r2SCAN predicts that H$_{\mathrm{i}}$ (q = 0) in TiTa$_2$VSi$_8$ (titanium tantalum vanadium silicide) (C2) (36 atoms/cell) has a largest atomic shift in the host crystal of 0.259 Å.